Compound, Space group, Case, Theory, Remark, Result
single Al adatom on the Ti(0001) surface, -, -, PBEsol, the same calculation in r2SCAN+rVV10 missed its lab check on metal adatoms; the program warned about an electronic state, adsorption energy relative to the free atom (negative = bound) -3.920 eV
"initially bare Ru(0001), after adsorbing 1.3 S per nm²", -, "removal of one surface atom as Ru(g), 0.76 nm² cell", r2SCAN+rVV10, not checked against measurements; an upper bound, "E_removal (easiest site found, any ligands from the surface) 8.68 eV"
Si0.5Ge0.5(100)-(2×1):H with one H per dimer atom, -, "surface Si atom (bonded to H, Si and Ge, and to C of the adsorbate; 0.1 Å above the adsorbate-free surface's top heavy atom) beside reacted AlMe3 (split into C2H6Al (on Ge) and CH3 (on Si)), surface concentration Γ = 0.82 nm⁻²", HSE06 ΔSCF on r2SCAN+rVV10 geometries, "its lab check passed, but had no case like this; one random arrangement of the alloy; other products may be lower", Si 2p3/2 core-electron binding energy (CEBE) from the adsorbate-free substrate's vacuum level on a scale anchored to one measured line 104.71 eV; Si 2p3/2 relative binding energy (substrate line set to zero) 0.71 eV
breakdown of Ir(CH2CHCH2)(CH2CCH2) already adsorbed on iridium (211) into Ir(CH2CHCH2)* and CH2CCH2*, -, -, harmonic transition-state theory on rev-vdW-DF2, this method missed its lab check on barriers, "log10 of the forward rate coefficient in s⁻¹ at 200 °C 5.1; log10 of the forward rate coefficient in s⁻¹ at 300 °C 6.5; log10 of the forward rate coefficient in s⁻¹ at 400 °C 7.5; log10(k_rev/s⁻¹) at 300 °C, per site at unit coverages 5.3"
asymmetric 22.6° grain boundary (13 -11 3)/(7 13 -9) (Σ13) in L12 Al3Sc, -, -, r2SCAN, not checked against measurements, GB energy 1.04 J/m2
amorphous InGaZnO4 of low density (5.53 g/cm³), -, "Ga atom (bonded to 4 O; 3.74 Å from the defect) at interstitial H (charge +1; as a hydroxyl; nearest metals Zn at 2.5 Å, Ga at 2.5 Å, Zn at 2.5 Å, Ga at 2.7 Å and Zn at 3.0 Å)", r2SCAN, such values missed their lab check; a learned potential made the glass, C_Q(⁷¹Ga) 21.7 MHz; asymmetry parameter η of the electric field gradient tensor 0.55
amorphous indium zinc oxide with an atomic In:Zn ratio of 1:5, -, "O atom (bonded to 1 In and 2 Zn at 1.92 to 2.12 Å), pristine, quenched model 1", r2SCAN, such values missed their lab check; a learned potential made the glass, electric quadrupole coupling constant C_Q of the O-17 nucleus 3.50 MHz; asymmetry parameter η of the electric field gradient tensor 0.89
diamond-cubic Ge, Fd-3m, "Li on Ge's site, charge -3, Li relaxed off the site, like an interstitial beside a vacancy, no free-carrier scattering, 1e20 defects/cm³", r2SCAN + T-matrix and Boltzmann transport, "this method missed its lab check on dopants that give free carriers; rough, as its electronic state depends on the k-points; rough, as an atom is too loosely held to be harmonic; sensitive to a small gap between the defect's levels", mode-averaged phonon scattering rate at 0.5 THz due solely to defect-induced mass disorder 0.0086 ns⁻¹; mode-averaged phonon scattering rate at 1 THz due solely to defect-induced mass disorder 0.14 ns⁻¹; mode-averaged phonon scattering rate at 1.5 THz due solely to defect-induced mass disorder 0.77 ns⁻¹; mode-averaged phonon scattering rate at 2 THz due solely to defect-induced mass disorder 4.4 ns⁻¹; mode-averaged phonon scattering rate at 3 THz due solely to defect-induced mass disorder 29 ns⁻¹; mode-averaged phonon scattering rate at 4 THz due solely to defect-induced mass disorder 45 ns⁻¹